Calculated properties

ScPSe4 (space group C2/m) was studied in r2SCAN+rVV10, where its average Sc Bader charge equals 1.78 e, its average P Bader charge equals 0.51 e and its average Se Bader charge equals -0.57 e.

Within r2SCAN meta-GGA, AuCu3-type Pd3Yb is found to have an ε_1 at 633 nm of 5.4 and an ε_2 at 633 nm of 11.

Within r2SCAN meta-GGA, Ni2GdB2C (space group I4/mmm) is found to have a ρ × λ (worst axis) of 13.9 ×10⁻¹⁶ Ω m² and a degree of transport spin polarisation of 21 %.

AuTi2N (space group P63/mmc) was studied in r2SCAN meta-GGA, where its ρ × λ (worst axis) equals 33.0 ×10⁻¹⁶ Ω m².

Within r2SCAN meta-GGA, Au2Ag5Ba4 (space group P2/m) is found to have an interband ε_2 at 3 eV of 5.5 and an interband ε_2 at 5 eV of 4.0.

Within r2SCAN+U+rVV10, MoCsH2Br8 (space group P-1) is found to have an average QTAIM atomic volume of Cs of 37.4 Å^3, an average QTAIM atomic volume of Mo of 12.9 Å^3, an average QTAIM atomic volume of H of 4.6 Å^3 and an average QTAIM atomic volume of Br of 35.1 Å^3.

AgMnV2O7 (space group C2) was studied in r2SCAN+U, where its ΔH_f equals -2.0 eV per atom.

TaP2 (space group C2/m) was studied in r2SCAN meta-GGA, where its principal EFG component V_zz at the Ta site equals -12.9 ×10²¹ V/m², its Ta-site field-gradient asymmetry parameter equals 0.84, its magnitude of C_Q(Ta) equals 989 MHz and its highest zero-field quadrupole resonance frequency of the Ta nuclei equals 196 MHz.